DFT results

compound	space group	functional	remark	formation energy [eV/atom]
TaNiAl2	Fm-3m, No. 225	MACE-MPA-0 (machine-learned potential)	-	-0.04
NbW	R-3m, No. 166	LDA	-	0.45
InGaTe3	C2/m	GGA-PBE	-	-0.19
Fe4Pt	I4/mmm	r²SCAN	doubtful: it includes the strain energy of another functional's geometry	-0.15